Simulation summary

Task: estimate the rVV10 result for a (110) slab of ordered Zr₀.₅Ti₀.₅N [P4/mmm] (thickness t = 6.7 Å).
Answer: E_vac − EF 2.7 eV

Task: estimate the r2SCAN result for the (11-20) surface of CuFeOSe [P3m1] (7.0 Å film) (remark: not the ground state).
Answer: E_vac − EF 5.4 eV